According to r2SCAN+rVV10, C4H10Cl2FeN2 in C2/c has an elastic constant C46 of 1.6 GPa.